DFT results

HCOOH on the (321) surface of molybdenum precovered with 6.3 bromine atoms per nm², 1.11 nm² cell
functional: rev-vdW-DF2
shortest O–Mo bond length between adsorbate and surface: 2.14 Å
shortest C–Mo bond length between adsorbate and surface: 2.34 Å
O–C bond length in the adsorbate: 1.44 Å
C–H bond length in the adsorbate: 1.11 Å
O–H bond length in the adsorbate: 1.00 Å